Calculated properties

PbCdTe2 (space group C2/m) by LDA -> density of states within about 0.4 eV of the Fermi level 0.206 states/eV per atom
Hf3S5Te (space group P3m1, no. 156) by r2SCAN+D3(BJ) -> energy of formation -1.7 eV per atom
C6H14N2Te10 (space group P-1, no. 2) by vdW-DF3-opt2 -> mean electron mass 0.52 electron masses
NiAs-type NbS (space group P63/mmc), at 7.5 GPa by HSE06 -> computed band gap 0.0 eV